First-principles data

When CsCl-type RuAl(110) capped with a thin melt-quenched TiN layer (layer of 44 atoms per nm², mean of 2 samples, 101 Å² surface cell) is calculated with r²SCAN (remark: a learned potential made the layer), the mean interatomic distance of bonded Al–Ti pairs linking added atoms and substrate is 2.85 Å, the mean interatomic distance of bonded Ru–N pairs linking added atoms and substrate is 2.12 Å and the mean interatomic distance of bonded Ru–Ti pairs linking added atoms and substrate is 2.91 Å.
When CsCl-type IrAl(110) with one adsorbed Ti atom per cell (101 Å² surface cell) is calculated with r²SCAN, the mean interatomic distance of bonded Al–Ti pairs linking added atoms and substrate is 2.82 Å and the mean interatomic distance of bonded Ir–Ti pairs linking added atoms and substrate is 2.35 Å.